Calculated properties

Within r²SCAN+rVV10//rev-vdW-DF2, the reaction HCOOH* → COOH* + H* on Rh(111) precovered with 1.9 acac per nm² (1.57 nm² cell, acac: acetylacetonate) (remark: the same calculation in rev-vdW-DF2 missed its lab check on clean surfaces' barriers; the slab's lower magnetic state isn't used) is found to have a barrier height from the adsorbed reactant to the transition state of 0.29 eV and an Ea,rev (from separately adsorbed products) of 1.20 eV.
Within RPBE//rev-vdW-DF2, the reaction Ni(iPr-amd)2* → Ni(iPr-amd)* + iPr-amd* on Ni/Si-terminated NiSi(010) (axes b < a < c) (iPr-amd: N,N'-diisopropylacetamidinate) (remark: the surface itself rearranges; may include a sideways shift of the top layer, which this method favours) is found to have a barrier height from the adsorbed reactant to the transition state of 0.87 eV.
the surface reaction Si₃H₈* → SiH₃SiHSiH₃* + H* on silicon-terminated tetragonal MoSi₂(112) precovered with 2.4 (CH₃)₃CN/nm² (periodic surface cell of 1.65 square nanometres) was studied in r²SCAN+rVV10//rev-vdW-DF2 (remark: the same calculation in rev-vdW-DF2 missed its lab check on clean surfaces' barriers; the barrier may be too low, as DFT didn't follow the whole path), where its barrier height from the adsorbed reactant to the transition state equals 0.79 eV and its Ea,app (from the gas-phase reactant) equals 0.40 eV.
Within optB88-vdW//rev-vdW-DF2, the reaction SiH2I2* → SiHI2* + H* on Si-terminated CoSi2(111) precovered with 1.3 iPr-amd per nm² (1.49 nm² cell, iPr-amd: N,N'-diisopropylacetamidinate) (remark: the same calculation in rev-vdW-DF2 missed its lab check on clean surfaces' barriers; the barrier may be too low, as DFT didn't follow the whole path) is found to have a barrier height from the adsorbed reactant to the transition state of 0.64 eV, an Ea,rev (from separately adsorbed products) of 1.46 eV and an Ea,app (from the gas-phase reactant) of -0.05 eV.
Within r²SCAN+rVV10//rev-vdW-DF2, the reaction (Cp)* → cyclo[CCHCHCHCH]* + H* on Co/Si-terminated CoSi(100) precovered with 15.4 Si per nm² (periodic surface cell of 1.17 square nanometres) (remark: the same calculation in rev-vdW-DF2 missed its lab check on clean surfaces' barriers; the surface itself rearranges; the layer rearranges into a higher form than its reference, and a lower one may exist; the slab's lower magnetic state isn't used) is found to have a barrier height from the adsorbed reactant to the transition state of 1.84 eV, an Ea,rev (from separately adsorbed products) of 1.60 eV and a transition-state energy relative to that on the clean surface, both referenced to the gas phase of 0.46 eV.
the loss of one O atom from adsorbed MoOF₄ to the Mo(110) surface, leaving MoF₄* and O*, at a hydrogen precoverage of 10.7 atoms per nm² (periodic surface cell of 1.12 square nanometres) was studied in RPBE//rev-vdW-DF2, where its barrier height from the adsorbed reactant to the transition state equals 0.31 eV, its Ea,app (from the gas-phase reactant) equals -1.02 eV and its transition-state energy relative to that on the clean surface, both referenced to the gas phase equals 0.89 eV.
the reaction Al(CH3)2Cl* → Al(CH3)2* + Cl* on Al-terminated θ-CuAl2(001) precovered with 6.8 I per nm² (1.46 nm² cell) was studied in RPBE//rev-vdW-DF2 (remark: the saddle has no imaginary mode on a rigid slab; the surface itself rearranges), where its barrier height from the adsorbed reactant to the transition state equals 1.41 eV.
the reaction Ti(N(CH3)2)4* → Ti(CH3NCH2)(N(CH3)2)3* + H* on Si-terminated C54-TiSi2(111) precovered with 7.7 CH3 per nm² (periodic surface cell of 1.82 square nanometres) was studied in optB88-vdW//rev-vdW-DF2 (remark: the same calculation in rev-vdW-DF2 missed its lab check on clean surfaces' barriers; the surface itself rearranges), where its barrier height from the adsorbed reactant to the transition state equals 1.73 eV and its Ea,app (from the gas-phase reactant) equals 0.92 eV.
Within r²SCAN+rVV10//rev-vdW-DF2, transfer of one H atom from adsorbed cyclo[C(CHCH₃)CHCHCHCH] to the surface, giving cyclo[C(CHCH₂)CHCHCHCH]*, on the aluminum-terminated (100) facet of NiAl (remark: the same calculation in rev-vdW-DF2 missed its lab check; the barrier may be too low, as DFT didn't follow the whole path) is found to have a barrier height from the adsorbed reactant to the transition state of 1.04 eV and an Ea,app (from the gas-phase reactant) of -2.63 eV.
Within optB88-vdW//rev-vdW-DF2, the reaction Ru(Me-amd)2(CO)2* → Ru(Me-amd)2(CO)* + CO* on Ru(0001) precovered with 5.7 CO per nm² (1.59 nm² cell, Me-amd: N,N'-dimethylacetamidinate) (remark: the same calculation in rev-vdW-DF2 missed its lab check on clean surfaces' barriers) is found to have a barrier height from the adsorbed reactant to the transition state of 0.39 eV and an Ea,app (from the gas-phase reactant) of -3.90 eV.
the reaction AlCpCl2* → AlCpCl* + Cl* on Al/Cu-terminated η2-CuAl(001) (axes b < c < a) was studied in optB88-vdW//rev-vdW-DF2 (remark: the same calculation in rev-vdW-DF2 missed its lab check; the top lies below the separated reactants or products), where its barrier height from the adsorbed reactant to the transition state equals 0.31 eV and its Ea,app (from the gas-phase reactant) equals -2.09 eV.
Within optB88-vdW//rev-vdW-DF2, the reaction CH3CH2OH* → CH2CH2OH* + H* on Ir(111) precovered with 1.9 (Cp) per nm² (1.61 nm² cell) (remark: the same calculation in rev-vdW-DF2 missed its lab check on clean surfaces' barriers; the layer has a lower arrangement that the search missed) is found to have a barrier height from the adsorbed reactant to the transition state of 0.95 eV and an Ea,rev (from separately adsorbed products) of 1.03 eV.
Within rev-vdW-DF2, CH₃C(C)NCCHN* ⟶ CH₃C(C)NC* + HCN* on Al/Co-terminated CoAl(110) with an AlCl areal density of 3.3 per nm² (periodic surface cell of 0.91 square nanometres) (remark: this method missed its lab check on clean surfaces' barriers; the barrier may be too high, as the path starts above the reactants' lowest state) is found to have a barrier height from the adsorbed reactant to the transition state of 1.31 eV, an Ea,rev (from separately adsorbed products) of 2.12 eV and a transition-state energy relative to that on the clean surface, both referenced to the gas phase of -0.01 eV.
Within rev-vdW-DF2, RuCl₄* → RuCl₃* + Cl* on CsCl-type RuSi(110), Ru/Si termination, 4.1 N(CH₃)₂ per nm² precoverage (periodic surface cell of 0.97 square nanometres) (remark: this method missed its lab check on clean surfaces' barriers; the surface itself rearranges; the layer rearranges into a higher form than its reference, and a lower one may exist; an adsorbed state may be short-lived; the saddle has no imaginary mode on a rigid slab) is found to have a barrier height from the adsorbed reactant to the transition state of 0.44 eV.
the elementary step Ni(CH₂CHCH₂)(CH₂CHCH)* + * → Ni(CH₂CHCH₂)* + CH₂CHCH* on Al-terminated Ni₂Al₃(10-11) was studied in RPBE//rev-vdW-DF2 (remark: the saddle has no imaginary mode on a rigid slab; the barrier may be far too high, as the path may not begin at the reactant's lowest pose), where its barrier height from the adsorbed reactant to the transition state equals 0.46 eV.
Within r²SCAN+rVV10//rev-vdW-DF2, CH₃CHCH₂* dissociation into CH₃CHCH* + H* on ScSi(010) (Sc/Si termination, c < a < b setting) (remark: the same calculation in rev-vdW-DF2 missed its lab check) is found to have a barrier height from the adsorbed reactant to the transition state of 0.92 eV and an Ea,app (from the gas-phase reactant) of 0.02 eV.